First-principles data

crystal & system & theory & remark & result \\
\hline
clean (0001) face of Al$_2$O$_3$ in the alpha phase & Si atom (in Cl2Si; bonded to 2 Cl, and to 3 O of the surface) of the adsorbed product of the step SiCl3* → SiCl2* + Cl* (earlier: Si2Cl6 dissociates at its bond to SiCl3; SiCl3 = trichlorosilyl), areal coverage of 0.73 per square nanometer & r2SCAN ΔSCF on r2SCAN+rVV10 geometries & its lab check passed, but had no case like this; the product may have lower forms; less sure, as electrons probably drifted into a level that the hole pulls down & Si 2p3/2 binding energy (referenced to the vacuum level of the adsorbate-free surface, calibrated to one measured line) 108.90 eV \\
beta-Si$_3$N$_4$ (0001) (clean surface) & surface Si atom (bonded to 3 N, and to N of the adsorbate; 0.3 Å below the adsorbate-free surface's top heavy atom; one of 2 alike) beside intact adsorbed SiMe2(NMe2)2, areal coverage of 0.67 per square nanometer & HSE06 ΔSCF on r2SCAN+rVV10 geometries & its lab check passed, but had no case like this; the surface is metastable, as it has a lower form; at best metastable, as a reacted form is lower & Si 2p3/2 binding energy (referenced to the vacuum level of the adsorbate-free surface, calibrated to one measured line) 106.94 eV; Si 2p3/2 binding energy shift relative to the substrate peak 0.13 eV \\
Si(110), with one H on each top Si atom & surface Si atom (bonded to Si, and to 3 F of the adsorbate; 2.3 Å above the adsorbate-free surface's top heavy atom) beside reacted ClF3 (split into Cl (on Si) and 3 × F (on Si)), coverage 0.80 per nm² & r2SCAN ΔSCF on r2SCAN+rVV10 geometries & other products may be lower & Si 2p3/2 binding energy (referenced to the vacuum level of the adsorbate-free surface, calibrated to one measured line) 107.50 eV; Si 2p3/2 binding energy shift relative to the substrate peak 3.62 eV; initial-state component of the Si 2p3/2 binding energy shift with respect to the substrate line 1.80 eV; final-state contribution to the Si 2p3/2 core-level shift relative to the substrate peak 1.82 eV \\
α-cristobalite SiO$_2$(101) surface with 4.9 single silanol groups per nm² & Si atom (in C6H18SbSi2Zn; bonded to 3 C and Sb; one of 2 alike) of the adsorbed product of the step O-ZnCl* + Sb(SiMe3)3 → O-Zn(Sb(SiMe3)2)* + SiMe3Cl (earlier: ZnCl2 binds at O-H and loses Cl as HCl), areal coverage of 0.61 per square nanometer & PBEsol ΔSCF on r2SCAN+rVV10 geometries & its lab check passed, but had no case like this; the product may have lower forms; less sure, as electrons probably drifted into a level that the hole pulls down & Si 2p3/2 binding energy (referenced to the vacuum level of the adsorbate-free surface, calibrated to one measured line) 105.52 eV; Si 2p3/2 binding energy shift relative to the substrate peak -2.88 eV \\